cubic ScPdAuZn(110) (F-43m), 13.5 Å film | PBEsol | work function Φ 4.1 eV